Calculated properties

Task: estimate the HSE06 result for Hf-site Ti in polar orthorhombic hafnia [Pca21, No. 29] (q = +2, S = 1, approximate C1 symmetry) (remark: a lower, rearranged state exists; the electron may be partly the host's own).
Answer: N↑ − N↓ summed over all Hf atoms -0.04 electrons, N↑ − N↓ summed over all O atoms 2.10 electrons and N↑ − N↓ summed over all Ti atoms -0.06 electrons